When the reaction RhCp(CO)2(g) + 17/14 Al(CH3)3(g) + 1/2 H2(g) → RhAl(s) + 3/14 Al(CH3)2Cp(g) + CpH(g) + 2 CO(g) + 15/7 CH4(g) is calculated with r2SCAN+rVV10//rev-vdW-DF2 (remark: this method missed its lab check, putting depositions too far uphill), the electronic reaction energy ΔE_r is -1.81 eV, the reaction Gibbs energy at 200 °C with all gaseous species at partial pressures of 1 bar is -3.14 eV, the reaction Gibbs energy at 300 °C with all gaseous species at partial pressures of 1 bar is -3.42 eV and the reaction Gibbs energy at 400 °C with all gaseous species at partial pressures of 1 bar is -3.68 eV.

We ran r2SCAN+rVV10//rev-vdW-DF2 on the reaction of gaseous TiF₄ with 4 SiH₃N(CH₃)₂(g) to give solid TiSi₂, 4 CH₃NCH₂(g), 2 SiF₂(g) and 8 H₂(g) (remark: this method missed its lab check, putting depositions too far uphill) and found that its electronic reaction energy ΔE_r is 8.74 eV, its reaction Gibbs energy at 200 °C with all gaseous species at partial pressures of 1 bar is 2.30 eV, its reaction Gibbs energy at 300 °C with all gaseous species at partial pressures of 1 bar is 1.17 eV and its reaction Gibbs energy at 400 °C with all gaseous species at partial pressures of 1 bar is 0.03 eV.

When the reaction MoCp(CO)2(NO)(g) + 2 O2(g) → Mo(s) + 7 CO(g) + 5/2 H2(g) + 1/2 N2(g) is calculated with r2SCAN+rVV10//rev-vdW-DF2 (remark: this method missed its lab check, putting depositions too far uphill), the electronic reaction energy ΔE_r is -0.89 eV, the reaction Gibbs energy at 200 °C with all gaseous species at partial pressures of 1 bar is -6.57 eV, the reaction Gibbs energy at 300 °C with all gaseous species at partial pressures of 1 bar is -7.58 eV and the reaction Gibbs energy at 400 °C with all gaseous species at partial pressures of 1 bar is -8.60 eV.

When the reaction Rh(C2H4)2Cp(g) + 5/2 CH3CH(CH3)OH(g) → Rh(s) + 5/2 CH3C(CH3)O(g) + 9/2 C2H4(g) is calculated with optB88-vdW//rev-vdW-DF2 (remark: this method missed its lab check, putting depositions too far uphill), the electronic reaction energy ΔE_r is 1.79 eV, the reaction Gibbs energy at 200 °C with all gaseous species at partial pressures of 1 bar is -1.50 eV, the reaction Gibbs energy at 300 °C with all gaseous species at partial pressures of 1 bar is -2.11 eV and the reaction Gibbs energy at 400 °C with all gaseous species at partial pressures of 1 bar is -2.71 eV.

When the reaction NbH3Cp2(g) + 2 SiH4(g) → NbSi2(s) + 5 C2H2(g) + 11/2 H2(g) is calculated with RPBE//rev-vdW-DF2 (remark: this method missed its lab check, putting depositions too far uphill), the electronic reaction energy ΔE_r is 8.86 eV, the reaction Gibbs energy at 200 °C with all gaseous species at partial pressures of 1 bar is 3.10 eV, the reaction Gibbs energy at 300 °C with all gaseous species at partial pressures of 1 bar is 2.03 eV and the reaction Gibbs energy at 400 °C with all gaseous species at partial pressures of 1 bar is 0.94 eV.

When the reaction Co(CO)3(NO)(g) + 9/2 SiH2Cl2(g) → CoSi2(s) + 5/2 SiCl2(g) + 3 CO(g) + 4 HCl(g) + NH3(g) + H2O(g) is calculated with r2SCAN+rVV10//rev-vdW-DF2 (remark: this method missed its lab check, putting depositions too far uphill), the electronic reaction energy ΔE_r is 5.23 eV, the reaction Gibbs energy at 200 °C with all gaseous species at partial pressures of 1 bar is 1.37 eV, the reaction Gibbs energy at 300 °C with all gaseous species at partial pressures of 1 bar is 0.56 eV and the reaction Gibbs energy at 400 °C with all gaseous species at partial pressures of 1 bar is -0.24 eV.

When the reaction 11 Al(CH3CH(CH2)CH3)3(g) + 2 Rh(C2H4)2Cp(g) → Rh2Al9(s) + 2 AlCp(g) + 33 CH3C(CH2)CH3(g) + 4 C2H4(g) + 33/2 H2(g) is calculated with rev-vdW-DF2 (remark: this method missed its lab check, putting depositions too far uphill), the electronic reaction energy ΔE_r is 19.40 eV, the reaction Gibbs energy at 200 °C with all gaseous species at partial pressures of 1 bar is -15.46 eV, the reaction Gibbs energy at 300 °C with all gaseous species at partial pressures of 1 bar is -21.67 eV and the reaction Gibbs energy at 400 °C with all gaseous species at partial pressures of 1 bar is -27.90 eV.

When the reaction MoH2Cp2(g) + 5 SiH2Cl2(g) → MoSi2(s) + 3 SiCl2(g) + 5 C2H2(g) + 4 H2(g) + 4 HCl(g) is calculated with RPBE//rev-vdW-DF2 (remark: this method missed its lab check, putting depositions too far uphill), the electronic reaction energy ΔE_r is 15.04 eV, the reaction Gibbs energy at 200 °C with all gaseous species at partial pressures of 1 bar is 7.26 eV, the reaction Gibbs energy at 300 °C with all gaseous species at partial pressures of 1 bar is 5.81 eV and the reaction Gibbs energy at 400 °C with all gaseous species at partial pressures of 1 bar is 4.34 eV.

When WF₆(g) + 3/2 SiH₂Cl₂(g) → W(s) + 3/2 SiF₄(g) + 3 HCl(g) is calculated with RPBE//rev-vdW-DF2 (remark: this method missed its lab check, putting depositions too far uphill), the electronic reaction energy ΔE_r is -2.33 eV, the reaction Gibbs energy at 200 °C with all gaseous species at partial pressures of 1 bar is -3.50 eV, the reaction Gibbs energy at 300 °C with all gaseous species at partial pressures of 1 bar is -3.73 eV and the reaction Gibbs energy at 400 °C with all gaseous species at partial pressures of 1 bar is -3.96 eV.

We ran r2SCAN+rVV10//rev-vdW-DF2 on the reaction 3 Mo(PF3)6(g) + 2 SiHCl3(g) → Mo3Si(s) + SiCl4(g) + 18 PF3(g) + 2 HCl(g) (remark: this method missed its lab check, putting depositions too far uphill) and found that its electronic reaction energy ΔE_r is 13.31 eV, its reaction Gibbs energy at 200 °C with all gaseous species at partial pressures of 1 bar is -0.40 eV, its reaction Gibbs energy at 300 °C with all gaseous species at partial pressures of 1 bar is -2.98 eV and its reaction Gibbs energy at 400 °C with all gaseous species at partial pressures of 1 bar is -5.51 eV.

We ran optB88-vdW//rev-vdW-DF2 on the reaction Ir(Me-amd)(CO)2(g) → Ir(s) + 11/4 C(s) + CO2(g) + N2(g) + 9/4 CH4(g) (Me-amd: N,N'-dimethylacetamidinate) (remark: this method missed its lab check, putting depositions too far uphill) and found that its electronic reaction energy ΔE_r is -2.67 eV, its reaction Gibbs energy at 200 °C with all gaseous species at partial pressures of 1 bar is -4.62 eV, its reaction Gibbs energy at 300 °C with all gaseous species at partial pressures of 1 bar is -4.98 eV and its reaction Gibbs energy at 400 °C with all gaseous species at partial pressures of 1 bar is -5.33 eV.

When the reaction Ni(EtCp)2(g) + 2 SiH4(g) → NiSi2(s) + 2 EtCpH(g) + 3 H2(g) (EtCpH: 1-ethylcyclopentadiene) is calculated with RPBE//rev-vdW-DF2 (remark: this method missed its lab check, putting depositions too far uphill), the electronic reaction energy ΔE_r is -2.07 eV, the reaction Gibbs energy at 200 °C with all gaseous species at partial pressures of 1 bar is -3.09 eV, the reaction Gibbs energy at 300 °C with all gaseous species at partial pressures of 1 bar is -3.31 eV and the reaction Gibbs energy at 400 °C with all gaseous species at partial pressures of 1 bar is -3.53 eV.